[HSE06 + SOC] CaAg4F6 [No. 1], electrons in the conduction band: S at carrier concentration 1e+18 cm⁻³ and T = 900 K = -564 μV K⁻¹, S at carrier concentration 1e+19 cm⁻³ and T = 900 K = -367 μV K⁻¹, S at carrier concentration 1e+20 cm⁻³ and T = 900 K = -180 μV K⁻¹